Relaxed structures from a DFT study of these cases:
- an O vacancy near the interface of amorphous SiO2 on amorphous InGaZnO4
- an O vacancy with 2 N in place of 2 O beside it near the interface of amorphous SiO2 on amorphous InGaZnO4

They can include metastable forms and reference structures, such as a clean host or a free molecule. Learned potentials proposed many of the starting structures, and made any amorphous part.

A periodic cell (Ga20In20N2O147Si35Zn20, charge +5, net moment 1 μB), relaxed in r2SCAN:
244
Lattice="11 0 0 0 11 0 0 0 26.3236" pbc="T T T"
O 6.888 4.512 0.045
Si 9.431 10.06 0.05
O 7.76 10.04 0.175
Zn 8.824 2.041 0.301
O 4.664 10.253 0.319
O 6.773 1.857 0.412
Zn 0.561 5.721 0.446
O 9.987 0.528 0.521
O 1.694 7.364 0.56
Ga 6.293 0.103 0.716
O 1.981 2.389 0.689
O 4.675 3.64 0.698
O 1.931 10.268 0.776
O 9.665 5.939 0.995
In 5.481 5.774 1.054
O 6.764 7.444 1.111
O 10.129 9.008 1.078
In 0.843 0.834 1.6
O 9.206 3.172 1.842
In 8.761 7.554 1.789
Ga 1.035 8.661 1.841
Zn 2.97 3.642 1.93
O 1.153 4.715 2.137
O 6.136 10.902 2.521
Zn 4.584 9.571 2.639
Ga 10.729 3.653 2.715
O 4.245 5.516 2.701
O 2.722 8.609 2.852
Zn 7.946 2.459 2.997
O 10.985 7.511 3.036
O 0.604 10.281 3.185
O 0.503 2.061 3.259
O 3.593 0.097 3.446
O 8.169 8.59 3.516
O 6.251 2.917 3.577
O 3.565 2.984 3.71
Zn 0.86 5.932 3.725
Zn 3.684 7.125 3.718
Zn 7.534 10.369 3.767
Ga 5.248 4.453 3.875
O 6.808 5.6 3.852
O 8.595 0.999 4.097
In 5.126 1.273 4.071
Ga 2.244 10.078 4.077
O 10.281 4.526 4.334
O 5.139 8.382 4.276
Zn 6.828 7.454 4.625
In 10.653 0.71 4.688
In 9.93 8.305 4.665
O 2.354 6.272 4.929
In 8.311 4.915 5.09
Ga 2.65 2.294 5.156
O 6.358 0.006 5.335
O 1.713 0.723 5.452
O 4.739 4.774 5.642
O 8.56 6.932 5.669
O 2.501 9.205 5.675
O 9.929 10.038 5.776
Zn 5.137 9.473 5.966
O 4.33 1.951 6.138
O 1.748 3.623 6.132
Zn 10.802 3.665 6.145
O 0.139 7.286 6.067
In 7.916 1.215 6.221
O 9.958 1.908 6.347
O 7.268 3.335 6.286
Ga 3.002 5.052 6.274
Ga 1.901 7.632 6.367
Ga 5.414 3.536 6.898
O 9.395 4.799 7.043
O 6.228 8.134 7.001
Ga 9.878 6.641 7.27
In 2.061 10.59 7.282
O 3.12 6.604 7.372
Zn 10.344 9.575 7.621
O 4.259 10.211 7.606
Zn 5.178 6.733 7.846
Ga 4.513 1.009 7.932
O 3.596 4.037 7.901
O 7.605 10.84 7.982
Ga 7.916 4.112 8.129
Ga 7.478 8.962 8.051
O 6.146 4.947 8.155
O 9.156 8.152 8.16
O 1.466 8.715 8.186
O 5.817 2.239 8.308
O 0.268 0.046 8.385
Zn 10.237 1.665 8.353
O 2.715 1.266 8.455
Ga 2.182 3.033 8.55
O 0.303 6.157 8.562
O 8.428 2.402 8.735
O 0.376 3.268 8.789
Ga 7.088 1.142 9.291
In 2.127 7.005 9.327
Ga 10.576 4.803 9.542
O 8.718 5.312 9.48
O 4.388 7.55 9.534
Zn 4.569 4.254 9.61
O 5.054 0.505 9.926
O 7.075 8.541 9.881
In 4.735 9.502 9.893
Zn 0.863 9.668 10.039
O 3.071 3.055 10.313
Ga 7.91 6.789 10.269
O 3.208 5.61 10.565
O 2.776 10.061 10.836
O 10.29 10.466 10.817
In 3.024 1.086 10.875
O 7.57 0.53 10.969
N 6.043 4.497 11.003
O 6.336 5.947 11.118
O 1.309 7.959 11.108
O 7.086 3.813 11.175
O 0.275 4.941 11.242
Ga 4.544 6.675 11.302
In 8.458 9.632 11.39
Zn 2.08 4.226 11.484
O 9.006 7.551 11.493
O 9.507 2.491 11.636
Ga 10.52 0.966 11.873
O 1.219 1.656 11.937
O 4.691 8.381 12.089
In 7.636 2.068 12.383
In 0.075 6.838 12.39
Zn 10.109 4.006 12.656
In 2.577 8.941 12.752
O 3.562 1.248 13.067
O 4.312 5.784 13.065
O 7.457 9.21 13.331
O 9.697 10.958 13.336
O 6.13 0.462 13.413
O 2.202 4.237 13.449
Si 5.02 1.544 13.54
O 5.597 3.011 13.523
Zn 8.568 7.374 13.545
N 9.729 5.649 13.591
O 2.011 6.956 13.566
O 10.325 8.403 13.63
Ga 5.739 8.572 13.648
O 1.255 10.251 13.694
Si 2.875 5.645 13.909
In 1.699 2.097 13.964
O 10.715 2.677 14.126
Si 10.729 9.878 14.094
O 8.152 1.946 14.407
In 5.558 4.846 14.446
O 6.572 7.012 14.414
Zn 7.828 10.902 14.409
O 4.195 9.127 14.543
Si 9.475 2.544 15.176
Si 9.783 5.462 15.281
O 3.57 5.499 15.421
O 9.173 4.021 15.73
O 10.34 10.025 15.669
O 2.51 2.085 15.781
O 8.789 6.667 15.863
O 0.214 5.62 16.027
Si 7.179 6.57 15.954
O 6.671 5.056 16.055
Si 4.137 9.701 16.097
O 5.5 10.602 16.19
O 9.867 1.524 16.355
O 2.833 10.58 16.374
O 7.966 10.769 16.511
Si 9.613 10.977 16.741
O 4.518 3.696 16.949
Si 2.578 1.065 17.026
Si 3.638 5.047 17.045
O 6.593 7.554 17.057
O 4.211 8.543 17.195
Si 6.546 0.164 17.306
O 6.354 1.769 17.385
O 2.151 4.841 17.582
Si 0.641 5.463 17.587
O 1.263 1.054 17.94
O 4.484 6.108 17.914
O 3.843 1.43 17.99
Si 5.029 2.533 17.972
Si 5.228 7.542 17.956
O 0.678 6.938 18.241
O 10.06 10.676 18.235
O 10.637 4.497 18.4
O 6.427 10.492 18.754
Si 0.076 0.726 18.986
O 10.159 2.022 19.259
O 5.374 3.162 19.405
O 5.732 8.053 19.401
Si 10.401 3.55 19.703
Si 1.166 7.364 19.719
O 2.658 8.01 19.655
Si 5.841 9.587 19.984
O 0.658 0.07 20.32
O 3.19 4.197 20.399
O 0.181 8.465 20.378
O 4.311 9.926 20.383
O 0.739 3.508 20.6
O 9.137 4.073 20.59
O 1.242 6.048 20.648
Si 4.747 3.918 20.69
O 5.421 5.376 20.926
Si 3.342 8.748 20.938
Si 1.793 4.602 21.093
Si 0.675 9.752 21.249
O 6.696 9.764 21.329
O 4.1 7.614 21.821
O 2.171 9.448 21.797
O 4.937 3.021 22.019
Si 8.837 3.963 22.175
Si 5.09 6.385 22.152
O 7.524 3.079 22.495
O 10.746 9.997 22.521
O 6.504 7.008 22.595
O 1.967 4.627 22.698
O 8.949 8.095 22.839
Si 6.711 10.398 22.847
O 6.042 0.865 22.873
O 10.194 3.399 22.864
O 8.624 5.428 22.89
Si 6.104 2.462 22.987
Si 7.974 6.875 23.213
O 8.283 10.643 23.169
Si 9.456 9.56 23.337
O 4.426 5.486 23.361
Si 2.974 4.965 23.9
O 6.028 9.475 23.979
Si 10.594 3.38 24.426
O 5.79 2.892 24.537
O 0.735 2.261 24.711
O 3.001 3.6 24.817
O 2.411 6.234 24.761
O 7.783 6.883 24.847
O 9.851 9.563 24.911
O 9.119 3.099 25.123
O 10.918 4.831 25.117
O 2.926 8.987 25.12
O 2.966 0.815 25.19
Si 2.221 2.282 25.385
In 6.28 8.304 25.581
In 8.752 5.163 25.661
Si 2.866 7.462 25.715
Si 3.127 10.376 25.961
Si 5.945 3.184 26.113
O 4.429 7.168 26.16

A periodic cell (Ga20In20N2O147Si35Zn20, charge +6), relaxed in HSE06:
244
Lattice="11 0 0 0 11 0 0 0 26.3236" pbc="T T T"
Si 9.406 10.001 0.032
O 6.858 4.468 0.065
Zn 8.792 1.974 0.186
O 7.746 9.978 0.177
O 4.591 10.272 0.326
O 9.958 0.481 0.447
O 6.741 1.811 0.376
Zn 0.569 5.723 0.354
O 1.945 2.31 0.623
O 1.718 7.349 0.57
Ga 6.263 0.045 0.653
O 4.643 3.604 0.674
O 1.892 10.226 0.741
In 5.416 5.724 0.992
O 9.681 5.95 1.008
O 6.723 7.378 1.036
O 10.113 8.991 1.097
In 0.783 0.786 1.512
O 9.179 3.195 1.685
In 8.691 7.555 1.685
Ga 1.081 8.659 1.831
Zn 2.951 3.491 1.887
O 1.154 4.649 2.027
O 6.146 10.894 2.469
Ga 10.69 3.631 2.592
Zn 4.579 9.614 2.602
O 4.303 5.547 2.71
Zn 7.909 2.489 2.842
O 2.755 8.652 2.854
O 0.439 2.035 3.119
O 0.112 7.52 3.071
O 0.612 10.276 3.177
O 8.177 8.558 3.438
O 3.635 0.127 3.464
O 6.263 2.947 3.556
Zn 0.918 5.855 3.551
O 3.582 2.989 3.697
Zn 3.721 7.15 3.656
Zn 7.589 10.38 3.677
Ga 5.248 4.459 3.888
O 6.834 5.592 3.915
O 8.598 1.063 3.953
In 5.178 1.288 4.041
Ga 2.259 10.145 4.069
O 10.293 4.493 4.241
O 5.155 8.391 4.264
Zn 6.846 7.459 4.499
In 10.646 0.74 4.586
In 9.978 8.361 4.553
O 2.321 6.239 4.878
In 8.369 4.908 5.054
Ga 2.731 2.29 5.187
O 6.413 0.016 5.258
O 1.711 0.745 5.374
O 8.778 6.924 5.583
O 9.647 10.123 5.576
O 4.753 4.773 5.66
O 2.498 9.241 5.67
Zn 5.202 9.505 5.921
Zn 10.853 3.649 6.044
In 7.962 1.203 6.07
O 4.409 1.989 6.141
O 1.789 3.641 6.084
Ga 1.985 7.587 6.145
O 9.97 1.925 6.242
O 7.318 3.322 6.284
Ga 3.035 5.04 6.306
O 0.184 7.834 6.335
Ga 5.471 3.515 6.9
O 9.467 4.819 6.975
O 6.277 8.178 7.018
Ga 9.949 6.664 7.154
In 2.023 10.595 7.242
O 3.046 6.638 7.345
Zn 10.156 9.588 7.368
O 4.297 10.283 7.49
O 3.599 4.044 7.923
Zn 5.331 6.742 7.923
O 7.716 10.918 7.93
Ga 4.497 1.033 8.035
Ga 7.988 4.166 8.077
O 6.209 4.932 8.129
Ga 7.391 9.091 8.118
O 0.169 10.937 8.141
Zn 10.307 1.65 8.233
O 9.102 8.058 8.18
O 2.653 1.294 8.293
O 5.862 2.216 8.387
O 0.303 6.199 8.531
Ga 2.19 3.017 8.569
O 8.564 2.518 8.748
O 0.392 3.276 8.742
O 2.086 9.018 8.739
Ga 7.285 1.253 9.224
In 2.114 6.971 9.323
Ga 10.612 4.793 9.511
O 8.787 5.378 9.454
Zn 4.501 4.232 9.638
O 4.548 7.525 9.578
In 4.063 9.506 9.613
O 4.71 0.428 9.921
Ga 8.562 7.181 9.864
O 7.298 8.609 9.91
O 3.033 3.017 10.329
Zn 0.889 9.61 10.271
O 3.218 5.595 10.555
O 10.313 10.586 10.745
O 7.481 0.584 10.92
N 6.123 4.567 10.905
In 3.052 1.102 11.099
O 7.026 3.802 11.143
O 0.269 4.921 11.222
O 1.363 7.848 11.161
O 2.668 10.109 11.209
O 6.272 5.751 11.303
Ga 4.496 6.703 11.328
O 9.252 7.685 11.447
In 8.479 9.727 11.435
Zn 2.061 4.213 11.515
O 9.485 2.474 11.695
Ga 10.572 0.991 11.918
O 1.24 1.719 12.066
O 4.619 8.279 12.238
In 7.681 1.957 12.466
In 0.116 6.827 12.454
Zn 10.107 4.011 12.67
In 2.613 8.928 12.98
O 4.28 5.673 13.075
O 3.607 1.412 13.223
O 7.456 9.189 13.349
O 9.673 10.886 13.261
O 6.148 0.472 13.448
O 5.763 3.036 13.509
O 2.133 4.254 13.491
Zn 8.593 7.383 13.527
Si 5.099 1.604 13.604
N 9.725 5.657 13.595
O 2.029 6.951 13.671
O 10.349 8.367 13.729
Ga 5.74 8.538 13.683
O 1.225 10.249 13.805
Si 2.871 5.62 13.962
In 1.681 2.171 14.095
Si 10.698 9.865 14.13
O 10.68 2.648 14.167
O 6.569 6.988 14.443
O 8.173 1.849 14.48
In 5.57 4.87 14.477
Zn 7.808 10.819 14.53
O 4.234 9.164 14.621
Si 9.462 2.527 15.236
Si 9.769 5.459 15.287
O 3.589 5.471 15.452
O 9.132 4.022 15.71
O 10.21 10.077 15.662
O 2.468 2.124 15.9
O 8.784 6.658 15.875
O 0.199 5.6 16.03
Si 7.181 6.562 15.988
O 6.658 5.058 16.095
Si 4.162 9.74 16.169
O 5.512 10.653 16.257
O 9.868 1.554 16.448
O 2.854 10.614 16.423
O 7.95 10.8 16.618
Si 9.591 0.007 16.812
O 4.509 3.704 17.01
Si 2.585 1.078 17.11
Si 3.64 5.058 17.087
O 6.599 7.561 17.075
O 4.235 8.58 17.257
Si 6.535 0.201 17.4
O 6.36 1.803 17.469
O 2.146 4.882 17.6
Si 0.624 5.464 17.592
O 4.487 6.132 17.93
O 1.288 1.024 18.033
Si 5.025 2.555 18.039
Si 5.245 7.554 17.988
O 3.857 1.44 18.059
O 0.628 6.933 18.257
O 10.091 10.644 18.27
O 10.63 4.466 18.371
O 6.403 10.518 18.834
Si 0.08 0.703 19.044
O 10.149 1.993 19.269
O 5.751 8.053 19.432
O 5.365 3.197 19.46
Si 10.385 3.528 19.674
Si 1.122 7.362 19.731
O 2.617 7.999 19.676
Si 5.819 9.578 20.033
O 0.627 0.07 20.396
O 3.174 4.244 20.44
O 0.149 8.467 20.392
O 4.284 9.9 20.412
O 9.098 4.038 20.522
O 0.723 3.506 20.57
Si 4.723 3.938 20.736
O 1.19 6.049 20.66
O 5.426 5.378 20.993
Si 3.307 8.73 20.957
Si 1.75 4.608 21.094
Si 0.649 9.731 21.286
O 6.663 9.736 21.385
O 4.069 7.603 21.839
O 2.143 9.422 21.827
O 4.888 3.011 22.043
Si 8.788 3.944 22.1
Si 5.044 6.379 22.202
O 7.486 3.06 22.447
O 10.723 9.953 22.562
O 1.886 4.614 22.703
O 8.567 5.423 22.746
O 10.146 3.397 22.801
O 6.421 7.005 22.751
O 8.881 8.075 22.814
O 6.027 0.859 22.884
Si 6.693 10.396 22.882
Si 6.08 2.453 22.974
Si 7.956 6.826 23.199
O 8.266 10.621 23.207
Si 9.42 9.514 23.341
O 4.343 5.47 23.376
Si 2.903 4.929 23.895
O 6.003 9.525 24.053
Si 10.54 3.368 24.357
O 5.782 2.892 24.523
O 0.674 2.245 24.656
O 2.95 3.552 24.786
O 2.34 6.179 24.792
O 7.845 6.796 24.842
O 9.811 9.451 24.915
O 9.066 3.082 25.047
O 2.889 0.758 25.119
O 10.852 4.801 25.084
O 2.905 8.949 25.094
Si 2.162 2.229 25.317
In 6.285 8.182 25.481
In 8.742 5.089 25.732
Si 2.849 7.432 25.688
Si 3.088 10.346 25.921
Si 5.921 3.145 26.098
O 4.416 7.118 26.086

A periodic cell (Ga20In20N2O147Si35Zn20, charge +5, net moment 1 μB), relaxed in HSE06:
244
Lattice="11 0 0 0 11 0 0 0 26.3236" pbc="T T T"
Si 9.396 10.087 0.039
O 6.886 4.576 0.077
O 4.734 10.345 0.057
Zn 8.865 2.086 0.2
O 7.738 10.12 0.17
O 10.013 0.56 0.392
Zn 0.517 5.815 0.374
O 6.792 1.929 0.485
O 1.675 7.461 0.524
O 1.998 2.417 0.592
Ga 6.274 0.163 0.687
O 4.665 3.69 0.671
O 2.044 10.333 0.722
O 9.616 6.07 0.898
In 5.433 5.842 0.972
O 6.686 7.537 1.028
O 10.083 9.089 1.119
In 0.863 0.847 1.456
O 9.216 3.251 1.726
In 8.664 7.639 1.689
Zn 2.984 3.594 1.893
Ga 1.093 8.71 1.864
O 1.142 4.729 2.033
O 6.129 10.884 2.481
Ga 10.727 3.667 2.628
O 4.33 5.541 2.687
Zn 7.917 2.521 2.824
Zn 4.664 9.557 2.771
O 2.796 8.641 2.865
O 0.487 2.059 3.096
O 0.105 7.545 3.052
O 0.692 10.313 3.071
O 8.184 8.564 3.481
O 3.697 0.067 3.577
O 6.284 2.939 3.581
Zn 0.93 5.905 3.61
O 3.591 2.976 3.679
Zn 3.75 7.123 3.667
Zn 7.618 10.384 3.674
O 8.618 1.07 3.928
Ga 5.271 4.463 3.89
O 6.837 5.585 3.911
In 5.195 1.297 4.085
Ga 2.26 10.126 4.088
O 10.297 4.517 4.271
O 5.182 8.356 4.331
In 10.675 0.745 4.532
Zn 6.881 7.434 4.636
In 9.97 8.271 4.623
O 2.431 6.182 4.849
In 8.366 4.916 5.084
Ga 2.723 2.258 5.163
O 6.469 0.008 5.281
O 1.702 0.712 5.354
O 9.824 10.101 5.535
O 8.644 6.925 5.632
O 4.781 4.732 5.684
O 2.338 9.185 5.684
In 7.986 1.254 6.038
O 1.785 3.626 6.018
Zn 5.266 9.489 5.974
O 4.406 1.954 6.101
Zn 10.858 3.682 6.069
O 0.204 7.371 6.117
Ga 1.999 7.484 6.137
O 9.996 1.923 6.226
O 7.316 3.32 6.288
Ga 3.051 4.954 6.317
Ga 5.449 3.432 6.911
O 9.44 4.819 7.037
O 6.224 8.033 7.013
In 1.938 10.538 7.249
Ga 9.949 6.668 7.265
O 3.054 6.546 7.359
Zn 9.866 9.88 7.456
O 4.263 10.202 7.48
Zn 5.203 6.637 7.904
O 7.825 10.673 7.892
O 3.627 3.945 7.965
Ga 4.473 0.934 8.066
Ga 7.975 4.076 8.102
O 9.199 8.162 8.071
Ga 7.452 8.788 8.113
O 2.653 1.245 8.205
Zn 10.376 1.705 8.245
O 6.167 4.808 8.216
O 0.157 10.969 8.241
O 5.926 2.023 8.29
O 0.297 6.169 8.613
O 8.558 2.387 8.672
Ga 2.268 2.919 8.725
O 2.042 8.94 8.727
O 0.47 3.265 8.789
Ga 7.342 1.047 9.108
In 2.138 6.887 9.371
Ga 10.636 4.757 9.57
O 8.754 5.152 9.562
O 4.468 7.446 9.578
In 4.013 9.434 9.601
Zn 4.657 4.121 9.684
O 4.694 0.337 9.935
O 7.224 8.306 9.897
Ga 8.013 6.653 10.343
Zn 0.873 9.543 10.255
O 3.18 2.856 10.424
O 3.289 5.467 10.566
O 7.515 0.419 10.799
O 10.315 10.431 10.899
N 6.208 4.421 11.135
O 6.395 5.781 11.195
O 1.337 7.765 11.177
O 2.658 10.026 11.209
O 0.343 4.813 11.259
Ga 4.566 6.588 11.339
In 8.462 9.529 11.303
In 3.249 0.976 11.39
Zn 2.146 4.103 11.539
O 9.09 7.456 11.539
O 9.512 2.34 11.647
Ga 10.62 0.891 12.03
O 1.33 1.579 12.151
O 6.599 3.848 12.245
O 4.624 8.193 12.207
In 7.61 1.894 12.285
In 0.134 6.711 12.489
Zn 10.139 3.881 12.653
In 2.596 8.802 12.928
O 4.399 5.58 13.095
O 7.439 9.271 13.197
O 6.215 0.644 13.339
O 3.642 0.981 13.546
O 2.274 4.136 13.495
Zn 8.597 7.279 13.539
O 9.803 10.889 13.459
N 9.757 5.528 13.588
O 2.094 6.818 13.608
Ga 5.789 8.525 13.588
O 10.311 8.282 13.709
O 1.271 10.02 13.941
Si 2.978 5.525 13.967
O 10.769 2.614 14.12
In 1.802 2.114 14.165
Si 10.724 9.73 14.237
Si 5.064 1.207 14.294
O 8.2 1.974 14.32
In 5.705 4.534 14.338
Zn 7.911 10.898 14.286
O 6.7 7.064 14.351
O 4.268 9.186 14.543
O 5.165 2.681 14.786
Si 9.512 2.495 15.139
Si 9.8 5.388 15.28
O 3.583 5.462 15.473
O 5.315 0.144 15.832
O 9.222 3.948 15.759
O 8.801 6.577 15.845
O 10.174 9.863 15.775
Si 7.19 6.549 15.88
O 6.609 5.08 15.991
O 0.222 5.633 16.012
Si 4.104 9.899 15.997
O 2.136 2.207 16.11
O 9.876 1.434 16.296
O 2.782 10.691 16.355
O 7.829 10.869 16.411
Si 9.498 10.942 16.747
O 6.679 7.583 16.976
Si 3.613 5.223 17.107
Si 6.467 0.417 17.17
Si 2.466 1.091 17.192
O 4.527 8.949 17.178
O 4.447 3.889 17.311
O 6.315 1.98 17.405
Si 0.592 5.577 17.585
O 2.13 5.079 17.675
O 4.411 6.433 17.81
Si 5.345 7.727 17.873
O 3.826 1.452 18.019
Si 4.961 2.61 18.101
O 1.26 0.814 18.202
O 0.528 7.063 18.221
O 9.857 10.72 18.277
O 10.589 4.594 18.377
O 6.278 10.629 18.537
Si 10.904 0.716 19.068
O 10.107 2.107 19.173
O 5.847 8.194 19.329
O 2.578 8.175 19.526
O 5.365 3.006 19.599
Si 10.33 3.626 19.647
Si 1.13 7.448 19.665
Si 5.839 9.743 19.856
O 4.308 10.021 20.264
O 3.123 4.063 20.435
O 0.156 8.475 20.439
O 0.266 0.113 20.499
O 9.055 4.123 20.531
O 1.348 6.102 20.524
O 0.642 3.597 20.573
Si 4.68 3.873 20.769
Si 3.311 8.869 20.802
O 5.282 5.377 20.86
Si 1.75 4.638 21.044
O 6.726 10.001 21.162
Si 0.616 9.769 21.309
O 4.052 7.702 21.655
O 2.184 9.616 21.674
Si 5.002 6.457 22.031
Si 8.784 4.015 22.118
O 4.882 3.089 22.163
O 6.445 7.033 22.427
O 7.491 3.119 22.458
O 1.88 4.733 22.653
O 10.854 9.834 22.707
Si 6.778 10.468 22.738
O 10.152 3.471 22.797
O 8.552 5.466 22.841
O 8.873 8.101 22.785
O 6.085 0.91 22.913
Si 6.109 2.503 23.026
O 8.362 10.675 23.049
Si 7.868 6.903 23.131
O 4.328 5.63 23.283
Si 9.437 9.516 23.339
Si 2.909 5.057 23.837
O 6.134 9.446 23.798
Si 10.556 3.478 24.352
O 0.704 2.37 24.649
O 5.851 2.917 24.584
O 2.982 3.679 24.734
O 2.343 6.294 24.744
O 7.628 6.892 24.757
O 9.712 9.462 24.932
O 10.855 4.926 25.047
O 2.911 9.046 25.026
O 2.922 0.879 25.058
O 9.085 3.19 25.05
Si 2.205 2.353 25.284
In 6.197 8.399 25.493
In 8.704 5.248 25.586
Si 2.824 7.541 25.658
Si 3.155 10.452 25.834
Si 5.968 3.237 26.147
O 4.382 7.232 26.094

A periodic cell (Ga20In20N2O147Si35Zn20, charge +4), relaxed in HSE06:
244
Lattice="11 0 0 0 11 0 0 0 26.3236" pbc="T T T"
Si 9.383 10.085 0.038
O 4.75 10.352 0.022
O 6.877 4.58 0.061
O 7.724 10.125 0.145
Zn 8.859 2.094 0.223
O 10.005 0.559 0.385
Zn 0.513 5.821 0.398
O 6.789 1.933 0.472
O 1.675 7.472 0.523
O 2.002 2.416 0.594
Ga 6.273 0.172 0.692
O 4.656 3.693 0.661
O 2.066 10.341 0.718
O 9.609 6.079 0.898
In 5.432 5.847 0.969
O 6.686 7.541 1.03
O 10.06 9.095 1.126
In 0.863 0.837 1.449
O 9.22 3.265 1.739
In 8.66 7.639 1.715
Zn 2.987 3.587 1.912
Ga 1.121 8.701 1.893
O 1.15 4.738 2.039
O 6.15 10.872 2.477
Ga 10.741 3.669 2.637
O 4.348 5.54 2.689
Zn 4.707 9.538 2.811
Zn 7.942 2.528 2.862
O 2.818 8.635 2.876
O 0.486 2.051 3.079
O 0.112 7.538 3.051
O 0.721 10.309 3.063
O 6.263 2.939 3.503
O 8.191 8.563 3.503
O 3.74 0.046 3.596
Zn 0.931 5.899 3.648
O 3.576 2.965 3.687
Zn 3.765 7.113 3.687
Zn 7.636 10.387 3.684
O 8.642 1.069 3.936
Ga 5.306 4.474 3.891
O 6.871 5.584 3.919
In 5.209 1.31 4.108
Ga 2.284 10.134 4.099
O 10.333 4.516 4.283
O 5.198 8.339 4.355
In 10.704 0.753 4.54
In 9.983 8.263 4.636
Zn 6.898 7.426 4.697
O 2.454 6.173 4.857
In 8.39 4.906 5.114
Ga 2.757 2.271 5.205
O 6.491 0.007 5.277
O 1.734 0.719 5.348
O 9.872 10.102 5.53
O 8.661 6.92 5.645
O 4.801 4.722 5.673
O 2.338 9.187 5.69
Zn 5.29 9.502 5.988
In 8.015 1.252 6.057
O 4.446 1.976 6.102
O 1.835 3.631 6.095
Zn 10.899 3.692 6.101
O 0.227 7.33 6.089
Ga 2.019 7.48 6.146
O 10.042 1.924 6.224
O 7.357 3.288 6.228
Ga 3.103 4.968 6.356
Ga 5.518 3.466 6.934
O 9.488 4.822 7.037
O 6.271 8.056 6.998
Ga 9.987 6.674 7.285
In 1.982 10.546 7.263
O 3.078 6.56 7.364
Zn 9.914 9.92 7.456
O 4.287 10.218 7.49
Zn 5.29 6.64 7.942
O 7.885 10.7 7.871
O 3.726 3.975 8.036
O 9.258 8.2 8.043
Ga 4.501 0.956 8.075
O 2.684 1.297 8.144
Ga 8.027 4.123 8.146
O 6.301 4.886 8.063
Ga 7.509 8.8 8.098
Zn 10.423 1.732 8.251
O 5.982 2.012 8.257
O 0.204 10.995 8.258
O 0.351 6.192 8.606
O 8.607 2.416 8.654
Ga 2.298 2.959 8.702
O 2.068 8.957 8.734
O 0.498 3.305 8.773
Ga 7.398 1.079 9.095
In 2.178 6.911 9.391
O 8.822 5.223 9.532
Ga 10.673 4.795 9.571
O 4.482 7.443 9.57
In 4.045 9.437 9.632
O 4.662 0.369 9.942
Zn 4.612 4.073 9.868
O 7.247 8.316 9.867
Zn 0.87 9.554 10.253
O 3.091 2.852 10.446
Ga 7.956 6.618 10.394
O 3.246 5.506 10.623
O 7.513 0.425 10.772
N 6.284 4.331 10.898
O 10.305 10.434 10.902
O 6.388 5.758 11.12
O 1.299 7.786 11.176
O 2.656 10.025 11.209
O 0.319 4.826 11.279
In 8.452 9.527 11.274
In 3.215 0.979 11.407
Ga 4.618 6.552 11.352
O 9.504 2.332 11.643
Zn 2.116 4.132 11.571
O 9.061 7.456 11.554
Ga 10.597 0.887 12.046
O 1.306 1.561 12.18
In 7.564 1.944 12.225
O 6.437 3.709 12.188
O 4.625 8.203 12.171
In 0.106 6.716 12.493
Zn 10.096 3.881 12.646
In 2.583 8.777 12.907
O 4.396 5.624 13.133
O 7.42 9.328 13.149
O 6.185 0.669 13.334
O 2.295 4.134 13.515
Zn 8.579 7.291 13.543
O 9.818 10.893 13.49
O 3.608 0.971 13.554
N 9.725 5.523 13.595
O 2.065 6.808 13.588
Ga 5.78 8.569 13.552
O 10.287 8.277 13.73
Si 2.976 5.54 13.99
O 1.273 9.981 13.957
O 10.755 2.636 14.127
In 5.78 4.404 14.111
In 1.787 2.131 14.176
Zn 7.899 10.938 14.237
Si 5.032 1.21 14.294
O 8.185 1.989 14.29
O 6.714 7.155 14.339
Si 10.724 9.719 14.255
O 4.25 9.189 14.522
O 5.095 2.667 14.839
Si 9.49 2.494 15.128
Si 9.759 5.375 15.286
O 3.47 5.529 15.521
O 5.297 0.124 15.834
O 9.193 3.933 15.774
O 6.532 5.045 15.814
Si 7.129 6.509 15.825
O 10.183 9.851 15.798
O 8.744 6.538 15.859
O 0.181 5.628 16.022
Si 4.09 9.878 15.986
O 2.086 2.18 16.128
O 9.852 1.426 16.282
O 2.772 10.666 16.372
O 7.812 10.862 16.398
Si 9.476 10.936 16.738
O 6.626 7.457 17
Si 3.558 5.214 17.116
Si 6.447 0.405 17.153
Si 2.445 1.067 17.199
O 4.524 8.914 17.153
O 4.416 3.893 17.314
O 6.295 1.968 17.4
Si 0.56 5.564 17.59
O 2.081 5.027 17.711
O 4.329 6.417 17.871
Si 5.301 7.683 17.878
O 3.806 1.446 18.019
Si 4.939 2.607 18.083
O 1.248 0.783 18.222
O 0.521 7.056 18.222
O 9.822 10.728 18.277
O 10.536 4.609 18.395
O 6.265 10.615 18.523
Si 10.88 0.707 19.068
O 10.099 2.108 19.178
O 5.816 8.184 19.323
O 2.568 8.186 19.522
O 5.349 3 19.586
Si 10.306 3.627 19.654
Si 1.127 7.445 19.659
Si 5.827 9.734 19.839
O 4.301 10.026 20.265
O 3.106 4.04 20.449
O 0.149 8.467 20.437
O 0.225 0.104 20.506
O 1.358 6.108 20.529
O 0.619 3.61 20.579
O 9.034 4.111 20.55
Si 4.668 3.862 20.759
O 5.258 5.371 20.849
Si 3.303 8.874 20.798
Si 1.74 4.638 21.046
O 6.72 9.992 21.144
Si 0.602 9.763 21.307
O 4.042 7.704 21.651
O 2.173 9.623 21.667
Si 4.989 6.453 22.02
Si 8.777 4.006 22.138
O 4.886 3.081 22.153
O 6.439 7.016 22.41
O 7.492 3.101 22.478
O 1.866 4.738 22.657
O 10.851 9.812 22.711
Si 6.774 10.454 22.721
O 10.149 3.472 22.813
O 8.865 8.088 22.785
O 6.078 0.896 22.908
O 8.538 5.456 22.863
Si 6.101 2.49 23.026
O 8.358 10.662 23.033
Si 7.851 6.897 23.135
O 4.318 5.628 23.274
Si 9.43 9.504 23.339
Si 2.899 5.063 23.836
O 6.137 9.422 23.775
Si 10.555 3.483 24.369
O 5.832 2.906 24.58
O 0.703 2.373 24.657
O 2.975 3.687 24.732
O 2.342 6.305 24.74
O 7.609 6.896 24.758
O 9.703 9.456 24.931
O 2.925 0.887 25.048
O 2.912 9.053 25.018
O 9.086 3.195 25.069
O 10.857 4.932 25.059
Si 2.207 2.358 25.289
In 6.196 8.422 25.504
In 8.7 5.257 25.59
Si 2.824 7.55 25.657
Si 3.165 10.459 25.824
Si 5.959 3.237 26.143
O 4.381 7.24 26.093
